Calculated properties

## amorphous InGaZnO4 of low density (5.53 g/cm³), Ga atom (bonded to 4 O; 3.98 Å from the defect) at an O vacancy holding one H (charge +1; as H on metal; the missing O was bonded to 1 In, 1 Ga and 1 Zn; nearest metals Zn at 1.9 Å, In at 2.1 Å, Ga at 2.7 Å, Zn at 3.4 Å and Zn at 3.4 Å)
r²SCAN results
remark: not checked against measurements; a learned potential made the glass; includes a lasting rearrangement of the glass; without the cell's charged background, about 0.2 eV higher per unit of positive charge; with the core hole its sign may differ
initial-state Ga 1s binding-energy shift (relative to its element's mean in the defect-free film): -0.25 eV
initial-state Ga 1s binding-energy shift (relative to the same atom without the defect): -0.10 eV